HSE06-D3(BJ)//r2SCAN+rVV10 gives (benzene)(1,3-cyclohexadiene)ruthenium adsorbed on a-Si3N4 surface bearing 4.3 NH2 groups and 4.3 NH groups per nm² (in-plane cell area 1.16 nm²) (remark: not checked against measurements; one patch of a glass that a learned potential made; the slab has a lower form) an energy of molecular adsorption, with negative values meaning bound of -1.03 eV.
RPBE//r2SCAN+rVV10 gives the reaction O(surface) + F2(g) → 2 F(surface) + 1/2 O2(g) on rearranged form of bare β-Ga2O3(010), after replacing 7.3 O per nm² by 2 F each (1.37 nm² cell) (remark: not checked against measurements; a rebuilt layer, which a real surface needn't reach) a mean differential reaction energy over the range from zero to this coverage of -4.29 eV.
r2SCAN+rVV10//rev-vdW-DF2 gives the reaction 31 Ni(CH2CHCH2)Cp(g) + 6 Si2Cl6(g) + 18 H2(g) → Ni31Si12(s) + 31 CpH(g) + 31 CH2CCH2(g) + 36 HCl(g) (remark: this method missed its lab check, putting depositions too far uphill) an electronic energy of reaction of 39.80 eV, a Gibbs free energy change at 200 °C for gaseous reactants and products each at 1 bar of 3.45 eV, a Gibbs free energy change at 300 °C for gaseous reactants and products each at 1 bar of -3.52 eV and a Gibbs free energy change at 400 °C for gaseous reactants and products each at 1 bar of -10.33 eV.
r2SCAN on HSE06 geometries gives the Tl_Si defect in elemental silicon (charge 0, spin 1/2, about C3v symmetry, nucleus: Si with 4 Si at 2.35 to 2.36 Å, 3.71 Å from the atom with the most spin, mean of 3 alike) (remark: probably depends on the cell's size) a spin-up minus spin-down electron count in the atom's Voronoi cell of 0.028 electrons.
HSE06 predicts that the Be_Si defect in alpha-quartz silicon(IV) oxide (net magnetization 1 μB (q = -1), 0 μB (q = -2)) (remark: such energies were too low in their lab check) has a vertical emission energy for radiative electron capture at charge state -1 of 2.76 eV, a Franck-Condon photoionization energy for electron release from charge -2 of 5.32 eV, a vertical emission energy for recombination of a valence band hole with the defect in charge state -2 of 2.50 eV and an E_abs for hole photoemission to the valence band from q = -1 (vertical) of 5.06 eV.
transition-state theory on r2SCAN+rVV10 gives MoO2Cl2 adsorbed on a full inhibitor layer of acetic acid (bound by AcOH + OH* → C2H3O2* + H2O; 5.4 per nm²), less one molecule per cell, on amorphous Al2O3 with 7.2 OH per nm² (1.11 nm² cell) (remark: not checked against measurements; one patch of a glass that a learned potential made; the reference layer relaxed to a lower form; the slab has a lower form; with estimated vibrations) an activation energy for molecular desorption from the Arrhenius equation at 400 °C of 1.17 eV, a log10 of the desorption prefactor of the molecularly adsorbed species in s⁻¹ at 400 °C of 17.8, a log10[k_des,mol (s⁻¹)] at 250 °C of 6.6, a log10[k_des,mol (s⁻¹)] at 400 °C of 9.1 and a log10[k_des,mol (s⁻¹)] at 550 °C of 10.7.
rev-vdW-DF2 predicts that CH3CHNHCH3(ads) → CH3CNHCH3(ads) + H(ads) on the Ru(10-15) surface (remark: not checked against measurements) has an energy of reaction with all species adsorbed separately of -0.10 eV.
optB88-vdW//rev-vdW-DF2 gives *MoO2I2 + *Zn → *MoO2I + *ZnI on Mo(110) (remark: this method puts whole depositions too far uphill; a bond is so stretched that an adsorbate may be little more than its pieces) an energy of reaction with all species adsorbed separately of -0.12 eV.
ωB97M-V//ωB97X-D3(BJ) predicts that gaseous EtCp (name: ethylcyclopentadienyl radical) (remark: not checked against measurements) has a vertical electron affinity EA_v of 1.41 eV and an anion VDE of 1.88 eV.
PBEsol gives the Sn_Zr defect in m-zirconium(IV) oxide (uncharged) a 7th shortest Sn–O interatomic distance of 2.34 Å and a Sn–O stretching force constant for the 7th nearest O atom of -1.0 eV/Å².
r2SCAN+rVV10 predicts that polar orthorhombic (Pca21) Hf0.5Zr0.5O2 with Y on 6.25% of the cation sites and Ta on 6.25% of the cation sites (stress-free, one quasi-random Hf14Zr14Y2Ta2O64 cell, uniform polarization reversal through the tetragonal structure) (remark: this method missed its lab check; real films switch at far lower fields) has a forward-switching intrinsic Ec, from the steepest gradient of the energy–polarization path of 13.7 MV/cm and an intrinsic coercive field from the maximum slope of the switching path, backward of 12.3 MV/cm.
CCSD(T)//ωB97X-D3(BJ) predicts that the gas-phase reaction e + MoBr5 → MoBr4 + Br⁺ + 2e (remark: not checked against measurements; some of this molecule's thresholds have a large triples correction) has a thermodynamic threshold (T = 0 K) of 12.93 eV.
LC-ωPBE-D3(BJ)/SMD//B3LYP-D4 with no outer waters and a literature proton hydration energy gives the aqueous equilibrium [Y(HO2)(H2O)6]²⁺ ⇌ [Y(HO2)(OH)(H2O)5]⁺ + H⁺ (ligand, in any protonation state: peroxide) (remark: the same calculation in ωB97M-V/SMD missed its lab check; the method's mean absolute error on like measurements is 4.1 log units) an acid dissociation exponent at 25 °C of 11.3.
LAK gives alpha′-Ag3In in Pm-3m, #221 (r2SCAN-optimized geometry) a product of bulk resistivity and electron mean free path, ρ₀λ, for constant mean free path of 9.13 ×10⁻¹⁶ Ω m².
r2SCAN predicts that the Pt-rich antiphase boundary on (1 1 1) with displacement vector 1/2[1 0 0] in fluorite PtAl2 has an excess volume per area (against the perfect crystal with as many atoms) of -0.40 Å, a nearest-neighbour Al–Al spacing (minimum) of 2.89 Å, a minimum Al-Pt distance of 2.51 Å and a nearest-neighbour Pt–Pt spacing (minimum) of 2.99 Å.
r2SCAN+rVV10 predicts that the etch step (*Ge)2GeF2 + HF(g) → (*Ge)GeF3 + *GeH (HF breaking the Ge-Ge back bond; once the site has reacted with 1 F2) on F/Ge(100)-(2×1) with F-Ge-Ge-F dimers (A_cell = 1.28 nm²) (remark: not checked against measurements) has a reactant adsorption energy (negative if bound) of -0.57 eV and an energy change on forming the product from the separated reactants of -0.03 eV.